Simulation summary

1. hexagonal germanium(IV) oxide, complex formed by an O vacancy and the H interstitial, charge 0, spin 1/2, about C1 symmetry, nucleus: O with 2 Ge at 1.72 to 1.81 Å, 1.81 Å from the atom with the most spin: r2SCAN on HSE06 geometries (remark: this charge is never the stable one; in a test radical the isotropic part was over 25% off the all-electron value) isotropic ¹⁷O hyperfine coupling a -39.1 MHz, axial ¹⁷O hyperfine coupling b (A∥ = a + 2b) -11.4 MHz
2. reaction of S(O)2(OH)(OOH) with Si(OH)2(GeH3)2 in water to give H2SO4 and Si(OH)2(GeH3)(OGeH3), undissociated molecules at 1 mol/L in pure water, no explicit solvent: ωB97M-V/C-PCM//B3LYP-D4 (remark: checked against only a few measurements) Gibbs energy of reaction at 25 °C -488.6 kJ/mol
3. AlH2(N(CH3)2) adsorbed on Al/Ni-terminated NiAl(110): detailed balance with unit sticking on rev-vdW-DF2 (remark: this method missed its lab check on binding energies) log10 of the desorption rate constant in s⁻¹ (200 °C) -6.7, log10 of the desorption rate constant in s⁻¹ (300 °C) -2.4, log10 of the desorption rate constant in s⁻¹ (400 °C) 0.5
4. clean Cu(111) surface, reaction Ru(EtCp)(dmpd) → Ru(dmpd)* + EtCp* (Ru(EtCp)(dmpd) = (2,4-dimethylpentadienyl)(ethylcyclopentadienyl)ruthenium), 0.88 nm² cell: rev-vdW-DF2//r2SCAN+rVV10 (remark: not checked against measurements) reaction energy (from the separated reactants to the adsorbed products) -0.30 eV
5. the reaction MoCl2* + H* → MoCl* + HCl* on Mo(321): RPBE//rev-vdW-DF2 (remark: this method puts whole depositions too far uphill) reaction energy (each species adsorbed separately) 2.31 eV
6. amorphous Si3N4 with 4.3×10¹⁴ cm⁻² NH2 and 4.3×10¹⁴ cm⁻² NH, inhibitor layer of methanethiol (bound by MeSH + NH2* → CH3S* + NH3), 1.16 nm² cell: r2SCAN+rVV10 (remark: this method missed its lab check on layers' densities and losses; one patch of a glass that a learned potential made; the slab has a lower form; this layer may not form) reaction energy per added molecule (from 0 to 0.9 per nm²) -0.20 eV, reaction energy per added molecule (from 0.9 to 1.7 per nm²) -0.18 eV, reaction energy per added molecule (from 1.7 to 2.6 per nm²) -0.09 eV, reaction energy per added molecule (from 2.6 to 3.4 per nm²) 0.05 eV, reaction energy per added molecule (from 3.4 to 4.3 per nm²) 0.53 eV
7. amorphous InGaZnO4 of low density (4.75 g/cm³), Zn atom (neighbours O at 1.82, 1.89 and 2.06 Å; nearest metal Ga at 2.97 Å; 1.95 Å from the defect) at an O vacancy (charge +2; the missing O was bonded to 1 In, 1 Ga and 2 Zn; nearest metals Zn at 2.0 Å, Ga at 2.1 Å, Zn at 2.1 Å, In at 2.9 Å and Zn at 3.1 Å): LAK ΔSCF on r2SCAN geometries (remark: not checked against measurements; a learned potential made the glass; without the cell's charged background, about 0.2 eV higher per unit of positive charge) core-level Zn 2p binding-energy shift (relative to its element's mean in the defect-free film) 1.32 eV
8. m-hafnium(IV) oxide, substitutional Re on the Hf site, net spin 2 μB at charge -1 and 3 μB at charge -2: DD-r2SCAN (remark: a lower electronic state was found; one charge is never the lowest (negative U); the spin is unsure; one vibration describes it poorly; the host also self-traps holes; from an extrapolated curve; such barriers missed their lab check, and real ones can be far lower) Marcus capture barrier (hole capture at charge -2) 0.64 eV
9. Q³ α-cristobalite SiO2(101) surface (4.9 SiOH nm⁻²), band of the umbrella of CH3 bonded to O (3 modes per cell) at the reacting site after the step O-H* + Hf(OMe)4 → O-Hf(OMe)3* + MeOH, 1.6 nm² cell: DFT-PBEsol (remark: not checked against measurements; the product may have lower forms; rough, from few k-points) infrared intensity (per cell, summed over both in-plane directions) 4.5 km/mol
10. rutile tin(IV) oxide [#136], substitutional Ni on the Sn site, neutral, 1e20 defects/cm³, averaged over directions: r2SCAN + T-matrix and Boltzmann transport (remark: this method missed its lab check) lattice thermal conductivity at 300 K (with only the defect's mass change) 42.9 W/(m K), lattice thermal conductivity at 300 K (with only the defect's force-constant change) 40.4 W/(m K)
11. amorphous phase of In-Ga-Zn-O with 1:1:2 cation stoichiometry, O atom (neighbours Ga at 1.80 Å (which has 4 O), Zn at 1.91 Å (4 O), Zn at 1.95 Å (4 O)), defect-free, quenched sample 4, 1 eV broadening, energy scale calibrated to ZnO's measured peak: r2SCAN with half a core hole (remark: not checked against measurements; a learned potential made the glass) peak cross-section of the O K-edge absorption (1st of 2 peaks) 1.20 Mb, peak cross-section of the O K-edge absorption (2nd of 2 peaks) 0.71 Mb
12. unsupported 5-cation-layer Hf0.5Zr0.5O2 (-111) slab cleaved from the monoclinic P21/c phase, Hf and Zr in alternate planes, with 1 NH3 taken up on each face per 44 Å² cell: r2SCAN+rVV10 (remark: the same calculation in HSE06 missed its lab check; sensitive to the arrangement of H; the k-mesh can miss a band edge) ionisation energy (from the bulk band edge, mean of both faces) 5.68 eV
13. aqueous reaction between the F⁻ anion and Si(OH)3-C(SiH3)3 (a cluster analogue of SiC or SiCO) that breaks the Si–C linkage, 3 further explicit waters, etchant at 1 mol/L, associative path: ωB97M-V/SMD//B3LYP-D4 (remark: this method missed its lab check; the change with temperature is unreliable) Gibbs energy barrier at 80 °C (largest rise from the reactants or any minimum reached first) 87.7 kJ/mol, log10 of the Eyring rate per bond in s⁻¹ (80 °C, 1 mol/L of etchant) -0.1
14. bond-breaking step that turns adsorbed CHNH2 into adsorbed CNH2 plus hydrogen adatom on Ni/Si-terminated NiSi(111): optB88-vdW//rev-vdW-DF2 (remark: the same calculation in rev-vdW-DF2 missed its lab check) activation barrier from the adsorbed reactant 1.31 eV
15. PtAl2 [Fm-3m], C migration by the interstitial mechanism: PBEsol + harmonic transition-state theory on rescaled r2SCAN geometries and vibrations (remark: not checked against measurements; a lower, broken-up form of the interstitial isn't counted) log10 of the diffusivity in m²/s (100 °C) -17.5, log10 of the diffusivity in m²/s (400 °C) -12.5, log10 of the diffusivity in m²/s (800 °C) -10.2, activation energy of diffusion (Arrhenius slope at 400 °C) 0.83 eV, log10 of the diffusion prefactor D0 in m²/s (400 °C) -6.3
16. unimolecular decomposition of isolated Al(SH)⁺ to SH and Al⁺: ωB97M-V//ωB97X-D3(BJ) (remark: not checked against measurements) dissociation energy at 0 K 1.07 eV